Calculated properties

DFT (PBEsol) gives substitutional W on Si sites at the (011) twin boundary of MnP-type NiSi (one solute per 0.66 nm² of boundary area) (remark: not checked against measurements) a free-surface minus interface segregation energy per solute atom (Rice-Wang, negative = embrittling), with the most stable site on either fracture surface of -0.56 eV.
scalar-relativistic r2SCAN gives an isolated system of one neutral hydrogen atom and one neutral argon atom (lowest electronic state found, head-on collision, vs. center-of-mass energy) (remark: not checked against measurements) a r_min at 1000 eV of 0.1261 angstrom and a r_min at 3000 eV of 0.0591 angstrom.
PBE0-D3(BJ)//ωB97X-D3(BJ) predicts that the gas-phase dissociative ionization e⁻ + Ge(NHMe)4 → Ge(NHMe)3 + NHMe⁺ (rearranged) + 2 e⁻ (remark: not checked against measurements) has a thermochemical onset at 0 K of 9.33 eV.
r2SCAN on r2SCAN+rVV10 geometries predicts that a surface Ru atom (bonded to 9 Ru, and to Si of the adsorbate; level with the adsorbate-free surface's top heavy atom; one of 2 alike) beside reacted SiI4 (split into Si (on Ru) and 4 × I (on Ru)) on adsorbate-free Ru (0001) facet (at a coverage of 0.99/nm²) (remark: other products may be lower) has a Bader atomic charge q(Ru) in the electronic ground state of -0.28 e, a Bader charge on core-ionised Ru, counting the hole's positive charge of -0.53 e and a CLS_max − CLS_min for Ru 3d5/2 over like atoms (initial state) of 0.09 eV.
rev-vdW-DF2 gives one carbon atom incorporated on the tantalum sublattice of Al₃Ta at 1.3 Å below the aluminum-terminated (110) face (carbon relaxes away from the ideal site) a vertical position of C above the clean surface's outermost atoms of -2.42 angstrom, a C displacement from the ideal lattice site of 1.77 angstrom, a distance from the carbon atom to its nearest aluminum neighbor of 2.00 angstrom, a distance from the carbon atom to its nearest tantalum neighbor of 2.12 angstrom, a C Bader charge of -2.62 e and a maximum displacement of the host atoms of 0.34 angstrom.
ωB97M-V//ωB97X-D3(BJ) predicts that the process e⁻ + SnCl₃(NH₂) → SnCl₃ + NH₂⁻ (dissociative attachment, gas phase) (remark: not checked against measurements) has a thermochemical onset at 0 K of 2.36 eV.
r2SCAN meta-GGA predicts that Cu substituting for Ru at the metastable form of the coincidence interface of RuAl(110) with O-terminated α-quartz SiO2(0001) (one impurity atom per 1.26 nm², near-coincidence match of 10:6 surface cells, in-plane rotation 0°, misfit accommodated by straining SiO₂ 1.1% and -1%) (remark: not checked against measurements; an idealized interface, with no sites tried inside the SiO2; the partner has distorted; the clean interface may be only metastable; the fracture surfaces are metastable; the host has moments that may be an artifact; the interface was relaxed in a higher electronic state; the conductor would break within itself first; the bare oxygen-rich face may have a lower form) has an energy to move a solute from a substitutional site in bulk RuAl to the RuAl fracture surface (negative if bound) of -0.69 eV.
HSE06 hybrid DFT gives the Nᵢ defect in 4H-silicon carbide (lowest formation energy configuration for each q) (remark: not checked against measurements) a formation enthalpy change ΔHf of the defect (q = -1, EF = E_VBM) at -1.5% hydrostatic volumetric strain of 231 meV, a formation enthalpy change ΔHf of the defect (q = -1, EF = E_VBM) at +1.5% hydrostatic volumetric strain of -227 meV, a strain-induced shift in formation energy under -2% in-plane biaxial strain on (001), q = -1, EF = E_VBM of 691 meV, a strain-induced shift in formation energy under +2% in-plane biaxial strain on (001), q = -1, EF = E_VBM of -882 meV, a formation energy at -1% strain under [100] uniaxial stress relative to the unstrained crystal, charge state -1, energetically most favourable orientation, Fermi level at the valence band maximum of -66 meV and a formation energy at +1% strain under [100] uniaxial stress relative to the unstrained crystal, charge state -1, energetically most favourable orientation, Fermi level at the valence band maximum of -272 meV.
a mean-field microkinetic model on RPBE//rev-vdW-DF2 (worse than guessing on published processes) predicts that thermal ALD of RuAl on Al-terminated RuAl(100) from Ru(acac)2(CO)2, then AlCl3, then H2 (doses: 10 Pa for 2 s then 100 Pa for 10 s then 100 Pa for 10 s, with 5 s purges, acac: acetylacetonate) (remark: this model missed its lab check; the model has no sink for the precursor's carbon, so any that stays limits growth; saturation is unsure, as dense layers rebuild the surface; no growth of RuAl, with solid Al2O3 favoured; that may be false, as this functional puts deposition too far uphill) has a net GPC (Al, 200 °C) of 0.00 atoms/nm², a net GPC (Ru, 200 °C) of 0.00 atoms/nm², a net GPC (Al, 300 °C) of 0.00 atoms/nm² and a net GPC (Ru, 300 °C) of 0.00 atoms/nm².
r2SCAN+rVV10 predicts that the etch step *HfCl2 + *O + HF(g) + HF(g) → *HfCl2-F + *O-H + HF(g) (HF splitting its H-F bond over HfCl2 and O, with a second HF as the proton's relay) on chlorinated monoclinic HfO2(-111), with 2.3 terminal Cl and 6.9 bridging Cl per nm² (at a site where one Hf atom starts bonded to O at 1.98, O at 2.03, O at 2.06, O at 2.17, O at 2.31, Cl at 2.42, Cl at 2.73 Å, 1.31 nm² cell) (remark: includes the strain of a crowded layer) has a hafnium-fluorine distance in the transition-state geometry, for the bond that forms of 2.41 angstrom, a fluorine-hydrogen distance in the transition-state geometry, for the bond that forms of 1.16 angstrom, an oxygen-hydrogen distance in the transition-state geometry, for the bond that forms of 1.28 angstrom, a F-H distance at the transition state, a bond that the reaction breaks, shorter of two of 1.11 angstrom, a F-H distance at the transition state, a bond that the reaction breaks, longer of two of 1.14 angstrom and a lower bound on the imaginary frequency of the first-order saddle point of 831 cm^-1.
LAK on r2SCAN geometries predicts that an O atom (bonded to 3 In; 2.94 Å from the defect) at an O vacancy (charge 0; the missing O was bonded to 3 In and 1 Zn; nearest metals Zn at 1.7 Å, In at 1.8 Å, In at 2.6 Å, In at 3.1 Å and In at 3.3 Å) in amorphous InGaZnO4 (cooled at 3 K/ps) (remark: such values missed their lab check; a learned potential made the glass) has a nuclear quadrupole coupling constant C_Q of ¹⁷O of 3.43 MHz.
PBEsol ΔSCF on r2SCAN+rVV10 geometries gives a surface Si atom (bonded to 3 Si, and to Hf of the adsorbate; 0.2 Å below the adsorbate-free surface's top heavy atom; one of 2 alike) beside the adsorbed product of the step HfCl4 → HfCl3* + Cl* on unpassivated silicon (100) in the p(2×2) tilted-dimer structure (at a coverage of 0.85/nm²) (remark: its lab check passed, but had no case like this; the product may have lower forms) a Si 2p3/2 BE (vs. E_vac of the adsorbate-free surface, one-point calibration to experiment) of 103.87 eV and an EB(Si 2p3/2) − EB(substrate Si 2p3/2) of -0.47 eV.